Calculations on Ge$_{2}$N$_{2}$O (Cmc2$_{1}$) with DFT-PBEsol yield a formation energy from the elements of -0.60 eV/atom.

Calculations on Hf$_{3}$CN$_{2}$ (Immm) with AM05 (remark: doubtful: it includes the strain energy of another functional's geometry) yield a formation energy from the elements of -1.61 eV/atom.

With DFT (LDA), we obtain for ordered Al$_{0.25}$In$_{0.5}$Ga$_{0.25}$As (P$\bar{4}$2m) a formation energy from the elements of -0.29 eV/atom.

Calculations on a freestanding sheet of In$_{3}$Se$_{2}$S (Cm) (1-layer slab) with PET-OMAD-S+D3(BJ) (machine-learned potential) yield a formation energy from the elements of -0.38 eV/atom.

With SevenNet-0+D3(BJ) (machine-learned potential), we obtain for matlockite-type BaFI (P4/nmm) a formation energy from the elements of -3.12 eV/atom.

With DFT-PBEsol, we obtain for CdGeZn$_{2}$Sn$_{2}$O$_{8}$ (C2/m) a formation energy from the elements of -1.40 eV/atom.

With PBEsol+D3, we obtain for tetragonal InAgS$_{2}$ (remark: doubtful: it includes the strain energy of another functional's geometry) a formation energy from the elements of -0.52 eV/atom.

Calculations on β-GaSe (P6$_{3}$/mmc) with PET-OMat-S (machine-learned potential) (remark: doubtful: it includes the strain energy of another functional's geometry) yield a formation energy from the elements of -0.57 eV/atom. Experimentally, GaSe (phase not stated) has a formation enthalpy of -35 kcal/mol, or -0.759 eV/atom (298 K, combustion calorimetry).

Calculations on NbTaHfC$_{3}$ (Imm2) with PET-MAD-S 1.6 (machine-learned potential) yield a formation energy from the elements of -0.87 eV/atom.

Calculations on InGaAsBi (R3m) with DFT (r2SCAN) yield a formation energy from the elements of -0.12 eV/atom.

With DFT-PBEsol, we obtain for ordered In$_{0.8}$Al$_{0.2}$As$_{0.4}$Sb$_{0.6}$ (Cm) a formation energy from the elements of -0.13 eV/atom.

With DFT (r2SCAN), we obtain for ordered Ta$_{0.5}$Nb$_{0.5}$WO$_{4}$ (Cmm2) a formation energy from the elements of -2.44 eV/atom.

Calculations on ordered Al$_{0.125}$In$_{0.125}$Ga$_{0.75}$Sb$_{0.75}$As$_{0.25}$ (Imm2) with DFT (r2SCAN) yield a formation energy from the elements of -0.24 eV/atom.

Calculations on CsMgCl3 (R-3m) with PBEsol+D3(BJ) yield a formation energy from the elements of -2.32 eV/atom.

Calculations on ZnCdGeO$_{4}$ (Pmma) with DFT-PBEsol yield a formation energy from the elements of -1.45 eV/atom.

With DFT-PBEsol, we obtain for Lu2Pt2BiSb (R3m) a formation energy from the elements of -1.12 eV/atom.